Crystal & Space group & System & Functional & Remark & Substitutional energy [eV] \\
\hline
Ca$_{2}$SnO$_{4}$ & Pbam & P incorporated on the O sublattice (4-fold site), 1-in-16 replacement & AM05 & doubtful: it includes the strain energy of another functional's geometry & 6.22 \\
ZrSnS$_{2}$Se$_{2}$ & P$\bar{1}$ & Al incorporated on the Sn sublattice, 1-in-4 replacement & HSE06+D3(BJ) & doubtful: it includes the strain energy of another functional's geometry & -0.52 \\
2H-MoSe$_{2}$ & - & Ni incorporated on the Mo sublattice, 1-in-8 replacement & r²SCAN+rVV10 & doubtful: it includes the strain energy of another functional's geometry & 3.69 \\
Mg$_{9}$Si$_{5}$ & P6$_{3}$/m & Zn incorporated on the Si sublattice (site 2 of 3), 1-in-10 replacement & DFT (LDA) & - & 0.62 \\
TiS$_{2}$ & I4$_{1}$/amd & Fe incorporated on the Ti sublattice, 1-in-8 replacement & DFT-PBEsol & - & 3.34 \\
Sn$_{3}$O$_{4}$ & P2$_{1}$/c & Ir incorporated on the Sn sublattice (6-fold site), 1-in-12 replacement & DFT (LDA) & doubtful: it includes the strain energy of another functional's geometry & 3.64 \\
SiSn & P1 & Sb substituting for Sn (next to 2 Si and 2 Sn), 1 in 16 & optB88-vdW & doubtful: it includes the strain energy of another functional's geometry & 0.40 \\
rock-salt PbTe & Fm-3m & Nb substituting for Pb, 1 in 16 & MACE-MPA-0 (machine-learned potential) & - & 1.53 \\